## ordered GaTe0.75Se0.25 (space group P3m1)
vdW-DF-cx results
calculated direct gap E_g,dir: 0.425 eV

## NiAl4 (space group C2/m)
GGA-PBE results
density of states within about 0.2 eV of the Fermi energy: 0.376 states/eV per atom

## C (space group Ia-3), -2.4% biaxial strain in the (110) plane
SCC-DFTB (tight binding) results
effective mass of electrons: 0.55 mₑ
experiment: unstrained C (diamond, Fd-3m): electron mass = 0.386 m_e (single crystal, conductivity, time-resolved cyclotron resonance)

## SnSi2 (space group I-4m2), -0.8% biaxial strain in the (110) plane
HSE results
calculated band gap E_g: 0.81 eV

## MnAs (space group P63/mmc)
rSCAN results
magnetic moment: 1.57 μB per atom
experiment: saturation moment per atom = 1.7 μB (NiAs type, extrapolated to 0 K, magnetization)

## ordered InP0.5As0.5 (space group P-4m2)
HSE results
calculated band gap E_g: 0.65 eV

## ordered Mg0.5Zn0.5O (space group Cm), at 6 GPa
r²SCAN results
calculated band gap E_g: 2.61 eV
experiment: Mg0.5Zn0.5O (alloy): band gap = 4.5 eV (film, metastable solid solution)

## ilmenite-type MnGeO3 (space group R-3), +1.6% biaxial strain in the (0001) plane
PET-OMat-S (machine-learned potential) results
strain energy: 6.287 meV per atom
average in-plane stress (σ_xx + σ_yy)/2 (tensile > 0): 5.632 GPa